According to r²SCAN+rVV10//rev-vdW-DF2, a SiH3CH3 surface species on C54-TiSi2(131) with Si and Ti in the outermost layer (axis lengths a < b < c) (remark: the same calculation in rev-vdW-DF2 missed its lab check) has a chemisorption or physisorption energy (negative if bound) of -1.24 eV and a formation energy referenced to gas-phase CH4, SiH4 and H2 of -0.98 eV.

At the RPBE//rev-vdW-DF2 level, Ru(Me-amd)2(CO)2 adsorbed on Ru(0001) precovered with 13.2 Al per nm² (1.59 nm² cell, Me-amd: N,N'-dimethylacetamidinate) (remark: the same calculation in rev-vdW-DF2 missed its lab check on clean surfaces; the search may have missed a lower arrangement of the layer) shows a chemisorption or physisorption energy (negative if bound) of 0.37 eV.

At the rev-vdW-DF2 level, SiH2Cl2 on Si-terminated Mo3Si(110) with 3.7 preadsorbed PF3 per nm² (1.35 nm² cell) (remark: this method missed its lab check on clean surfaces; the layer rearranges into a higher form than its reference, and a lower one may exist; an adsorbed state may be short-lived) shows a chemisorption or physisorption energy (negative if bound) of -0.74 eV and an adsorption energy difference from the bare surface (positive if weaker) of 0.82 eV.

According to r²SCAN+rVV10//rev-vdW-DF2, O3 on Ir(111) with 7.8 preadsorbed Cl atoms per nm² (1.03 nm² cell) (remark: the same calculation in rev-vdW-DF2 missed its lab check on clean surfaces; an adsorbed state may be short-lived; only a state on top of the layer, and a chemisorbed one may have been missed; it may split as it lands; the search may have missed a lower arrangement of the layer) has a chemisorption or physisorption energy (negative if bound) of -0.27 eV.